Simulation summary

Formula  Symmetry  System  Functional  Calculated smallest direct gap [eV]  measured
zinc metastannate  R3c  -  PBEsol  0.786  band gap = 3.4 eV
AlPO4  I-4  +1% biaxial strain in the (001) plane  GW (G₀W₀@PBE)  9.009  -
zircon-type ZrSiO4  -  ε_biax = +3% in the (100) plane  revTPSS  4.758  -
SnSb2Te4  -  nanosheet, uniaxial ΔL/L0 = +6% along the in-plane direction orthogonal to a shortest lattice vector  PBE0@PBE  1.197  -